Simulation summary

Q: What does ΔSCF r2SCAN give for neutral OV in zinc-blende SiC at a lattice strain of (+1.5, +1.5, −1)%?
A: The zero-phonon line is 1.016 eV.